Q: What does GGA-PBEsol give for the CuAu₂Pt₃(100) surface [C2/m, No. 12] (thickness t = 17.0 Å)?
A: The surface energy γ is 1.88 J m⁻².

Task: estimate the rVV10 result for the (110) surface of SnTiO4 [I41md] (7.1 Å film) (remark: doubtful: it includes the strain energy of another functional's geometry).
Answer: surface energy γ 1.19 J m⁻²

Q: What does r2SCAN0 give for TiGe2O6 [C2]?
A: The calculated electronic band gap is 6.99 eV.

Q: What does GGA-PBE give for Mo₃WN₄ [P-6m2, No. 187]?
A: The mean density of states in a window of roughly ±0.2 eV centred on E_F is 0.354 states/eV per atom.

Q: What does r²SCAN give for the WTi(100) surface [Cmmm, No. 65] (thickness t = 11.0 Å)?
A: The surface energy γ is 2.79 J m⁻².

Task: estimate the GGA-PBE result for the (110) surface of AgSe [F-43m] (4.2 Å film).
Answer: calculated electronic band gap 0.00 eV

Task: estimate the GGA-PBE result for nickel monoaluminide (NiAl) [P4/mmm, No. 123] ((001) biaxial strain, ε_∥ = -1%).
Answer: length of lattice vector a 2.864 angstrom and unit-cell parameter c 2.939 angstrom

Q: What does GGA-PBE give for a Ge substitutional on Al (Ge_Al) in lanthanum aluminum oxide (LaAlO₃) [I4/mcm, No. 140] (1 of 8 replaced)?
A: The length of lattice vector a is 5.375 angstrom, the unit-cell parameter c is 7.766 angstrom, the ⟨d_NN⟩ (dopant site, 6-fold coordination) is 1.912 angstrom and the per-atom volume change ΔV/V_0 is 0.761 %.

Task: estimate the DFT-LDA result for the Au₂Ti(001) surface [I4/mmm, No. 139] (thickness t = 16.9 Å) (remark: doubtful).
Answer: work function φ 5.48 eV

Task: estimate the GGA-PBEsol result for the tetragonal tungsten silicide(110) surface [I4/mmm, No. 139] (thickness t = 9.0 Å).
Answer: mean density of states in a window of roughly ±0.2 eV centred on E_F 0.466 states/eV per atom

Q: What does revPBE give for a (111) film of FeNi₃ (thickness ≈ 8 Å)?
A: The magnetic moment per atom is 1.22 μB/atom.

Task: estimate the GFN1-xTB (tight binding) result for NbWMo2S8 [Pmm2].
Answer: mean density of states in a window of roughly ±0.4 eV centred on E_F 0.367 states/eV per atom